Calculations on Os on In's site in bixbyite In2O3 (Ia-3) (charge +1, spin 1, on the In site with 6 O at a mean 2.18 Å, about Ci symmetry, nucleus: In with 6 O at 2.12 to 2.22 Å, 3.83 Å from the atom with the most spin, mean of 4 alike) with r2SCAN on HSE06 geometries yield a ¹¹⁵In nuclear quadrupole coupling constant of -118 MHz and a Voronoi spin population of the atom of 0.001 electrons.